Computed values

With r2SCAN+D3(BJ), we obtain for a sheet of In2Ga4SeS5 (Cm) (2-layer) (remark: doubtful) an ionization potential of 6.0 eV.

Calculations on the (100) surface of VReSi4 (C2/m) (15.3 Å film) with PBE yield a work function of 4.4 eV.

Calculations on an O atom occupying a C lattice site (O_C) in HfTiC2 (R-3m) (1/14 substitution) with r2SCAN yield a DOS near EF (about ±0.4 eV) of 0.147 states/eV per atom.

Calculations on a sheet of CdI2-type FeI2 (2-layer) with LDA (VWN) (remark: not the ground state) yield a computed band gap of 0.0 eV.

With PET-OMAD-S (machine-learned potential), we obtain for a neutral C vacancy (site 1 of 2) in Ge3C (P3m1) (32-atom cell, C-rich) a formation enthalpy of 0.2 eV.

Calculations on Si2GeC (P-4m2) with revPBE yield a V/N of 15 Å³/atom.

With HSE06@PBE, we obtain for CsRbAu2Se2 (Amm2) a computed band gap of 2.5 eV.

With r2SCAN, we obtain for a TlGaTe2(100) slab (I4/mcm) (8.4 Å thick film) a nearest-neighbor distance averaged over all atoms of 2.845 Å, a film thickness (nucleus to nucleus) of 7.197 Å and a minimum nearest-neighbour distance of 2.623 Å.